When Fe$_3$TlS$_3$ (space group P6$_3$/m) is calculated with DFT (PBE), the E$_{form}$ is -0.38 eV per atom.
We ran DFT (PBEsol) on Ta5WN6 (space group Pmm2) and found that its E$_{form}$ is -1.17 eV per atom.
We ran DFT (PBE) on NbSiC$_2$ (space group Pm) (remark: doubtful: it includes the strain energy of another functional's geometry) and found that its E$_{form}$ is 0.06 eV per atom.
When MgZn$_2$S$_2$Se (space group P3m1) is calculated with DFT (PBE), the E$_{form}$ is -0.92 eV per atom.
We ran DFT-LDA on SrTaRu2Si2 (space group P4mm) (remark: doubtful: it includes the strain energy of another functional's geometry) and found that its E$_{form}$ is -0.27 eV per atom.
When Pt3Ni4 (space group Cm) (spins ferromagnetic) is calculated with DFT (PBE), the E$_{form}$ is -0.07 eV per atom.
When BaCuSnO$_4$ (space group I4mm) is calculated with SevenNet-l3i5 (machine-learned potential), the E$_{form}$ is -1.40 eV per atom.
We ran revTPSS on CsLiTaNbO$_6$ (space group R3m) (remark: doubtful: it includes the strain energy of another functional's geometry) and found that its E$_{form}$ is -2.41 eV per atom.
We ran DFT (PBE) on Re2S3Se (space group P3m1) (remark: doubtful: it includes the strain energy of another functional's geometry) and found that its E$_{form}$ is -0.21 eV per atom.
We ran WC on Ta$_3$SnTe$_6$ (space group P6$_3$/mcm) (remark: doubtful: it includes the strain energy of another functional's geometry) and found that its E$_{form}$ is -0.29 eV per atom.
We ran DFT (PBEsol) on K$_3$ClI$_2$ (space group P$\bar{3}$m1) and found that its E$_{form}$ is -1.74 eV per atom.
When AgCo$_2$Sn (space group Pmm2) is calculated with MACE-MPA-0 (machine-learned potential), the E$_{form}$ is 0.24 eV per atom.
We ran PET-OMat-S (machine-learned potential) on Cd$_7$MgSe$_8$ (space group P3m1) and found that its E$_{form}$ is -0.70 eV per atom.
When CoNi$_3$Al$_8$ (space group P4/mmm) is calculated with r2SCAN meta-GGA (remark: doubtful: it includes the strain energy of another functional's geometry), the E$_{form}$ is -0.40 eV per atom.
When RbTlTe2 (space group P63/mmc) is calculated with WC, the E$_{form}$ is -0.43 eV per atom.
When Al4As3Sb (space group Pmm2) is calculated with PET-MAD-S 1.6 (machine-learned potential), the E$_{form}$ is -0.50 eV per atom.